Computed values

We ran SevenNet-l3i5 (machine-learned potential) on intermetallic HgIn₇ (space group Fm3̄m) (remark: without LO-TO splitting) and found that its maximum zone-center phonon frequency (no LO-TO splitting) is 59 cm-1.
We ran r²SCAN+rVV10 on C₆H₁₂N₂Te₄Sn (space group C2/c) (remark: without LO-TO splitting) and found that its maximum zone-center phonon frequency (no LO-TO splitting) is 3129 cm-1.